Q: What does r²SCAN give for a sheet of HfZrVTe6 in Cm (2 layers)?
A: The net magnetic moment is 0.20 μB per atom.

Task: estimate the PBE+D3(BJ) result for HfSn2S5Se in No. 8.
Answer: mean spacing of the layers 5.907 Å

Task: estimate the PET-OMat-S (machine-learned potential) result for ordered Ga0.25Al0.75Sb0.75As0.25 in No. 38.
Answer: shear modulus (Hill average) 29.62 GPa, Young's modulus (Hill average) 74.38 GPa, highest zone-centre vibration of the computed cell 334.5 cm⁻¹, energy of mixing from GaAl3As4 and GaAl3Sb4 in the Amm2 structure 31.90 meV/atom, Poisson's ratio (Hill average) 0.256 and Vickers hardness (empirical estimate) 4.472 GPa

Experimentally, Sn3N4 (γ, spinel, Fd-3m) has a density of 7.42 g/cm³.
Q: What does GGA-PBEsol give for β-Sn3N4 in P63/m?
A: The lattice constant a is 8.814 Å, the lattice constant c is 3.429 Å, the density is 5.933 g/cm³, the mean distance to the nearest neighbour is 2.026 Å and the shortest distance between two atoms is 2.021 Å.

Q: What does RPBE give for the wurtzite CuCl (11-20) surface in No. 186 (d_slab = 7.4 Å)?
A: The ionization potential is 5.04 eV.

Q: What does r²SCAN give for a neutral silver-on-scandium antisite defect in ScAgO2 in No. 194 (pure-element reservoirs, 32-atom supercell) (remark: doubtful: it includes the strain energy of another functional's geometry)?
A: The formation energy is 10.08 eV.

Task: estimate the LDA result for a two-dimensional structure of C in No. 69 (N = 2 layers).
Answer: cleavage energy 0.13 J/m²

Q: What does GGA-PBEsol give for a two-dimensional structure of TiSnSe4 in No. 12 (1 layer thick)?
A: The density of states within about 0.2 eV of the Fermi level is 0.210 states/eV per atom.

Task: estimate the GGA-PBEsol result for a hydrogen dopant on an oxygen site (site 3 of 3) in Na14Mn2O9 in No. 147 (1 in every 9 substituted).
Answer: substitution energy 4.23 eV

Q: What does r2SCAN+rVV10 give for P substituting for Te (site 3 of 8) in ZrMo3Te8 in Pm (1 in 16) (remark: doubtful: it includes the strain energy of another functional's geometry)?
A: The substitution energy is 0.52 eV.

Q: What does PBE+D3(BJ) give for alpha-NaS?
A: The calculated widest gap near the Fermi level is 0.703 eV and the calculated gap between filled and empty levels is 0.703 eV.

Q: What does vdW-DF-C09 give for Chevrel-phase Mo6SnS8 (remark: doubtful: the average over energy may be far from the value at the Fermi level itself, and can even change the other way)?
A: The density of states within about 0.4 eV of the Fermi level is 0.496 states/eV per atom.

Q: What does LDA give for a silicon dopant on an antimony site in a sheet of Sb2Te3 (dopant: Si, 25%) (remark: doubtful)?
A: The work function is 4.94 eV.

Q: What does PET-MAD-S 1.6+D3(BJ) (machine-learned potential) give for Sn2GeN4 in P21/m?
A: The bulk modulus is 140 GPa.

Q: What does GGA-PBEsol give for the Ta3Ge4Si2 (001) surface in No. 5 (d_slab = 13.4 Å) (remark: doubtful)?
A: The density of states within about 0.2 eV of the Fermi level is 0.613 states/eV per atom.

Task: estimate the Stillinger-Weber (force field) result for Zn5S3SeTe in Imm2.
Answer: shear modulus (Hill average) 28.39 GPa, Young's modulus (Hill average) 76.78 GPa, Poisson's ratio (Hill average) 0.352, longitudinal speed of sound in a polycrystal 5.147 km/s, transverse speed of sound in a polycrystal 2.458 km/s and elastic Debye temperature 292.6 K

Task: estimate the mBJ result for a neutral yttrium-on-tantalum antisite defect in M'-YTaO4 (supercell size: 24 atoms).
Answer: net spin moment of the cell 2 μB and largest spin moment on one atom 0.707 μB

Q: What does GGA-PBEsol give for ordered Mg0.25Cd0.25Zn0.5Te in No. 8?
A: The mean electron effective mass is 0.10 electron masses.

Task: estimate the HSE result for the cubic Rb2SnBr6 (111) surface (d_slab = 19.1 Å).
Answer: ionization potential 7.25 eV

Task: estimate the LDA result for an arsenic dopant on a silicon site in Zr3Cu4Si2 in No. 189 (dopant: As, 25%).
Answer: density of states within about 0.4 eV of the Fermi level 0.426 states/eV per atom

Q: What does HSE give for delafossite LaCuO2 in R-3m (under -1.5% of biaxial strain in the (0001) plane (on the ordered crystal's own axes))?
A: The calculated widest gap near the Fermi level is 3.975 eV and the calculated gap between filled and empty levels is 3.975 eV.

Q: What does GGA-PBEsol give for Sr2Ca2AsPBr2 in No. 139 (remark: doubtful)?
A: The shear modulus (Hill average) is 23.95 GPa, the Young's modulus (Hill average) is 60.30 GPa, the Poisson's ratio (Hill average) is 0.259, the longitudinal speed of sound in a polycrystal is 4.354 km/s, the transverse speed of sound in a polycrystal is 2.483 km/s and the elastic Debye temperature is 271.1 K.

Q: What does EAM (force field) give for the CoNiCuAl3 (010) surface in No. 38 (d_slab = 8.2 Å)?
A: The surface energy is 1.12 J/m².

In the lab, GaAs (F-43m) shows a band gap of 1.43 eV (bulk).
Q: What does r²SCAN give for GaAs?
A: The calculated band gap is 0.60 eV.